Computed values

Task: estimate the DFT (r2SCAN) result for HfO2:La (Pca2₁, 6.25% cation-site substitution, 1.56% of O sites vacant for charge balance) ((111) film at -2% biaxial strain, one quasi-random Hf30La2O63 cell, single domain, axis 1 the long one and 3 along the polarization as counted from fluorite) (remark: not checked against measurements).
Answer: piezoelectric modulus d33,f of a laterally clamped film along the surface normal -5.96 pm/V

Q: What does DFT (LDA) give for Hf0.5Zr0.5O2:Ga (Pca2₁, 6.25% cation-site substitution, 1.56% of O sites vacant for charge balance) ((111) film at +1% biaxial strain, one quasi-random Hf15Zr15Ga2O63 cell, single domain, axis 1 the long one and 3 along the polarization as counted from fluorite) (remark: not checked against measurements)?
A: The piezoelectric modulus d33,f of a laterally clamped film along the surface normal is -0.99 pm/V.

Task: estimate the DFT (PBEsol) result for HfO2:Sr (Pca2₁, 3.12% cation-site substitution, 1.56% of O sites vacant for charge balance) ((111) film at +2% biaxial strain, one quasi-random Hf31SrO63 cell, single domain, axis 1 the long one and 3 along the polarization as counted from fluorite) (remark: not checked against measurements).
Answer: piezoelectric modulus d33,f of a laterally clamped film along the surface normal -1.06 pm/V

Q: What does DFT (PBEsol) give for HfO2:Mg (Pca2₁, 6.25% cation-site substitution, 3.12% of O sites vacant for charge balance) ((111) film at +2% biaxial strain, one quasi-random Hf30Mg2O62 cell, single domain, axis 1 the long one and 3 along the polarization as counted from fluorite) (remark: not checked against measurements)?
A: The piezoelectric modulus d33,f of a laterally clamped film along the surface normal is 4.79 pm/V.

Q: What does r2SCAN+rVV10 give for wurtzite AlN co-doped with Ca (8.33% of cation sites) and Si (8.33% of cation sites) ((0001) film at -2% biaxial strain, one quasi-random Al40Ca4Si4N48 cell, single domain) (remark: this method missed its lab check)?
A: The piezoelectric modulus d33,f of a laterally clamped film along the surface normal is 2.97 pm/V.

Task: estimate the DFT (PBEsol) result for HfO2:Gd (Pca2₁, 6.25% cation-site substitution, 1.56% of O sites vacant for charge balance) ((111) film at +1% biaxial strain, one quasi-random Hf30Gd2O63 cell, single domain, axis 1 the long one and 3 along the polarization as counted from fluorite) (remark: not checked against measurements).
Answer: piezoelectric modulus d33,f of a laterally clamped film along the surface normal -1.21 pm/V

Q: What does DFT (PBEsol) give for Hf-doped wurtzite AlN with Hf on 6.25% of cation sites and charge-compensating vacancies on 2.08% of cation sites ((0001) film at +3% biaxial strain, one quasi-random Al44Hf3N48 cell, single domain) (remark: the same calculation in r2SCAN+rVV10 missed its lab check)?
A: The piezoelectric modulus d33,f of a laterally clamped film along the surface normal is 13.67 pm/V.

Task: estimate the DFT (r2SCAN) result for wurtzite AlN co-doped with Zn (16.7% of cation sites) and Ti (16.7% of cation sites) ((0001) film at +3% biaxial strain, one quasi-random Al32Zn8Ti8N48 cell, single domain) (remark: the same calculation in r2SCAN+rVV10 missed its lab check).
Answer: piezoelectric modulus d33,f of a laterally clamped film along the surface normal 11.68 pm/V

Task: estimate the r2SCAN+rVV10 result for wurtzite Al0.67Sc0.33N with 16.7% B on the cation sublattice ((0001) film at +1% biaxial strain, one quasi-random Al24Sc16B8N48 cell, single domain) (remark: this method missed its lab check).
Answer: piezoelectric modulus d33,f of a laterally clamped film along the surface normal 14.40 pm/V

Q: What does DFT (PBEsol) give for wurtzite GaN with 16.7% Y on the cation sublattice ((0001) film at -1% biaxial strain, one quasi-random Ga40Y8N48 cell, single domain) (remark: the same calculation in r2SCAN+rVV10 missed its lab check)?
A: The piezoelectric modulus d33,f of a laterally clamped film along the surface normal is 3.90 pm/V.

Q: What does DFT (r2SCAN) give for Hf0.5Zr0.5O2:Ca (Pca2₁, 6.25% cation-site substitution, 3.12% of O sites vacant for charge balance) ((001) film at +2% biaxial strain, one quasi-random Hf15Zr15Ca2O62 cell, single domain, axis 1 the long one and 3 along the polarization as counted from fluorite) (remark: not checked against measurements)?
A: The piezoelectric modulus d33,f of a laterally clamped film along the surface normal is -4.91 pm/V.

Task: estimate the DFT (PBEsol) result for Ce-doped polar orthorhombic ZrO2 (Pca2₁) with Ce on 6.25% of cation sites ((111) film at -3% biaxial strain, one quasi-random Zr30Ce2O64 cell, single domain, axis 1 the long one and 3 along the polarization as counted from fluorite) (remark: not checked against measurements).
Answer: piezoelectric modulus d33,f of a laterally clamped film along the surface normal -6.69 pm/V

Task: estimate the DFT (PBEsol) result for wurtzite GaN with Sc on 25% of the cation sites ((0001) film at +3% biaxial strain, one quasi-random Ga36Sc12N48 cell, single domain) (remark: the same calculation in r2SCAN+rVV10 missed its lab check).
Answer: piezoelectric modulus d33,f of a laterally clamped film along the surface normal 12.07 pm/V

Task: estimate the DFT (LDA) result for Ce-doped polar orthorhombic Hf0.5Zr0.5O2 (Pca2₁) with Ce on 6.25% of cation sites ((001) film at 0% biaxial strain, one quasi-random Hf15Zr15Ce2O64 cell, single domain, axis 1 the long one and 3 along the polarization as counted from fluorite) (remark: not checked against measurements).
Answer: piezoelectric modulus d33,f of a laterally clamped film along the surface normal -4.51 pm/V

Task: estimate the r2SCAN+rVV10 result for Hf0.5Zr0.5O2:Sr (Pca2₁, 3.12% cation-site substitution, 1.56% of O sites vacant for charge balance) ((111) film at +3% biaxial strain, one quasi-random Zr16Hf15SrO63 cell, single domain, axis 1 the long one and 3 along the polarization as counted from fluorite) (remark: not checked against measurements; functionals disagree widely).
Answer: piezoelectric modulus d33,f of a laterally clamped film along the surface normal 3.18 pm/V

Q: What does DFT (LDA) give for HfO2, polar orthorhombic Pca21 structure, O sublattice 1.56% vacant with no charge compensation ((111) film at +2% biaxial strain, Hf32O63 cell, single domain, axis 1 the long one and 3 along the polarization as counted from fluorite) (remark: not checked against measurements)?
A: The piezoelectric modulus d33,f of a laterally clamped film along the surface normal is -0.47 pm/V.

Task: estimate the DFT (r2SCAN) result for wurtzite GaN with Sc on 8.33% of the cation sites ((0001) film at 0% biaxial strain, one quasi-random Ga44Sc4N48 cell, single domain) (remark: the same calculation in r2SCAN+rVV10 missed its lab check).
Answer: piezoelectric modulus d33,f of a laterally clamped film along the surface normal 2.64 pm/V

Task: estimate the DFT (LDA) result for HfO2:Ca (Pca2₁, 3.12% cation-site substitution, 1.56% of O sites vacant for charge balance) ((001) film at -2% biaxial strain, one quasi-random Hf31CaO63 cell, single domain, axis 1 the long one and 3 along the polarization as counted from fluorite) (remark: not checked against measurements).
Answer: piezoelectric modulus d33,f of a laterally clamped film along the surface normal -2.00 pm/V

Task: estimate the r2SCAN+rVV10 result for wurtzite GaN with B on 8.33% of the cation sites ((0001) film at +1% biaxial strain, one quasi-random Ga44B4N48 cell, single domain) (remark: this method missed its lab check).
Answer: piezoelectric modulus d33,f of a laterally clamped film along the surface normal 1.91 pm/V

Q: What does hybrid DFT (HSE06) give for ZrO2:Yb (Pca2₁, 12.5% cation-site substitution, 3.12% of O sites vacant for charge balance) (stress-free, one quasi-random Zr28Yb4O62 cell, single domain, axis 1 the long one and 3 along the polarization as counted from fluorite) (remark: not checked against measurements; the polar phase is strongly distorted; functionals disagree widely)?
A: The effective piezoelectric coefficient d33,f of a clamped film along c is -0.62 pm/V.

Q: What does r2SCAN+rVV10 give for wurtzite AlN with Zn on 16.7% of the cation sites and Si on 16.7% of the cation sites ((0001) film at +3% biaxial strain, one quasi-random Al32Zn8Si8N48 cell, single domain) (remark: this method missed its lab check)?
A: The piezoelectric modulus d33,f of a laterally clamped film along the surface normal is 5.65 pm/V.

Task: estimate the DFT (PBEsol) result for wurtzite ZnO ((0001) film at -2% biaxial strain, single domain) (remark: not checked against measurements; may be wrong, to judge by measurements).
Answer: piezoelectric modulus d33,f of a laterally clamped film along the surface normal 4.02 pm/V

Task: estimate the r2SCAN+rVV10 result for wurtzite AlN with 8.33% La on the cation sublattice ((0001) film at -1% biaxial strain, one quasi-random Al44La4N48 cell, single domain) (remark: this method missed its lab check).
Answer: piezoelectric modulus d33,f of a laterally clamped film along the surface normal 3.70 pm/V

Task: estimate the DFT (LDA) result for Ti-doped polar orthorhombic HfO2 (Pca2₁) with Ti on 6.25% of cation sites ((111) film at +1% biaxial strain, one quasi-random Hf30Ti2O64 cell, single domain, axis 1 the long one and 3 along the polarization as counted from fluorite) (remark: not checked against measurements).
Answer: piezoelectric modulus d33,f of a laterally clamped film along the surface normal -0.59 pm/V